Calculations on a parallel GaSe bilayer along the AbbA BccB → AbbA CaaC sliding path (under a vertical pressure of 8 GPa, sites lettered from the bottom, anions in capitals) with r2SCAN+rVV10 (remark: not checked against measurements) yield a 2D elastic coefficient C12 for an individual layer of 20.4 N/m.